Crystal  System  Theory  Remark  Result
amorphous 4:1:1 indium-gallium-zinc oxide  O atom (bonded to 4 In; 3.92 Å from the defect) at an O vacancy holding one H (charge +1; as H on metal; the missing O was bonded to 3 In; nearest metals In at 2.1 Å, In at 2.2 Å, In at 2.9 Å, In at 3.7 Å and In at 3.7 Å)  LAK on r²SCAN geometries  such values missed their lab check; a learned potential made the glass  ¹⁷O C_Q 4.13 MHz
GaN  Cd-In pair (Cd_Ga–In_Ga), charge +1, spin 1, about C1 symmetry, nucleus: Ga with 4 N at 1.94 Å, 3.9 Å from the atom with the most spin  DD-PBE0 on HSE06 geometries  the isotropic part lacks core polarization  gallium-69 contact hyperfine constant -40.7 MHz; anisotropic part (A∥ − a_iso)/2 of the ⁶⁹Ga hyperfine interaction 1.16 MHz